Simulation summary

With DFT-LDA, we obtain for Ag6AlGaMg8 (space group No. 139) (remark: doubtful: it includes the strain energy of another functional's geometry) an enthalpy of formation of -0.20 eV/atom. With PET-OMat-S (machine-learned potential), we obtain for VCo3Ge3Si (space group R3) a polycrystalline shear modulus in the Voigt-Reuss-Hill approximation of 69.78 GPa, an isotropic Young's modulus in the Voigt–Reuss–Hill (VRH) scheme of 182.2 GPa, an elastic stiffness constant C11 of 248.2 GPa, an elastic stiffness constant C12 of 104.0 GPa, an elastic stiffness constant C13 of 115.4 GPa and an elastic stiffness constant C33 of 240.8 GPa.